Calculated properties

According to DFT (LDA), the monoclinic intermetallic Ru3Co4 (100) surface (C2/m, #12) (4.1-Å-thick slab) has a density of states within about 0.2 eV of the Fermi level of 2.217 states/eV per atom.
At the BLYP level, the hcp Ag (11-20) surface (P6_3/mmc, #194) (5.7-Å-thick slab) shows a density of states within about 0.2 eV of the Fermi level of 0.381 states/eV per atom.
According to DFT (PBE), the (0001) surface of Fe2O3 (R-3c) (8.9 Å film) (remark: doubtful) has a density of states within about 0.2 eV of the Fermi level of 0.888 states/eV per atom and a spin polarisation near the Fermi level of -70.37 %.
According to rev-vdW-DF2, a sheet of monoclinic NbWSe4 (niobium tungsten selenide) (Cm, #8) (thickness of 2 layers) has a density of states within about 0.2 eV of the Fermi level of 0.568 states/eV per atom.
According to DFT (r2SCAN), monoclinic intermetallic RuRh (C2, #5) has a density of states within about 0.2 eV of the Fermi level of 0.899 states/eV per atom.
At the DFT (r2SCAN) level, B20 AuBe shows a density of states within about 0.2 eV of the Fermi level of 0.259 states/eV per atom.
According to WC, the hexagonal Mn2SbBi (11-20) surface (P-6m2, #187) (6.3-Å-thick slab) has a density of states within about 0.2 eV of the Fermi level of 0.513 states/eV per atom, a spin polarisation near the Fermi level of -9.04 % and a largest spin moment on one atom of 4.057 μB.
At the PBE+D3(BJ) level, a sheet of monoclinic TaSnS4 (tantalum tin sulfide) (P2/m, #10) (thickness of 2 layers) shows a density of states within about 0.2 eV of the Fermi level of 0.413 states/eV per atom.
According to DFT (PBEsol), a (010) film of PtNiGe2 (platinum nickel germanide) (with a thickness of about 11 Å, orientation given in the ordered crystal's own axes) has a density of states within about 0.2 eV of the Fermi level of 0.372 states/eV per atom.
According to DFT (PBEsol), Sr2N (R-3m) has a density of states within about 0.2 eV of the Fermi level of 0.327 states/eV per atom and a mean Fermi velocity of 4.587 10⁵ m/s.
At the DFT (r2SCAN) level, Ru3Ga4 (C2/m) shows a density of states within about 0.2 eV of the Fermi level of 0.698 states/eV per atom.
According to DFT (r2SCAN), the (110) surface of tetragonal Mo5As4 (molybdenum arsenide) (I4/m, #87) (20.3-Å-thick slab) has a density of states within about 0.2 eV of the Fermi level of 0.466 states/eV per atom.